PrY2H6 (Immm)
functional: r2SCANh
first-step weight loss due to H2 release: 0.62 %

Na2LiRhH4 (Cmcm)
functional: r2SCAN
first-step weight loss due to H2 release: 1.89 %